DFT (PBEsol) gives rhombohedral zinc germanium nitride [R3m] an a-axis lattice constant of 3.181 Å, a unit cell dimension c of 15.75 Å, a density ρ of 5.994 g/cm3, a mean NN distance of 1.872 Å and a minimum interatomic distance of 1.781 Å.

DFT (PBEsol) gives tetragonal Sr<sub>2</sub>FeO<sub>3</sub>Cl [P4/nmm] (remark: not the ground state) an a-axis lattice constant of 3.873 Å, a unit cell dimension c of 14.27 Å, a density ρ of 4.879 g/cm3, a mean NN distance of 2.239 Å and a minimum interatomic distance of 1.901 Å. As measured, it has a = 3.92, c = 14.297 Å.

DFT (PBEsol) gives Cu3Al2 [C2/m] an a-axis lattice constant of 8.636 Å, a cell length b of 2.960 Å, a unit cell dimension c of 6.312 Å, a density ρ of 6.392 g/cm3, a mean NN distance of 2.524 Å and a conventional unit cell angle β of 128.0 deg. Experimentally, Cu3Al2 (δ) has a density of 6.25 g/cm³.

r2SCAN meta-GGA gives a Ge-on-Si substitution in tetragonal NbSiAs [P4/nmm] (site fraction 1/8) an a-axis lattice constant of 3.512 Å, a unit cell dimension c of 7.920 Å, a doped-site bond distance d<sub>avg</sub>, averaged over the 8 nearest neighbours of 2.600 Å and an atomic volume change ΔΩ/Ω<sub>0</sub> of 0.609 %.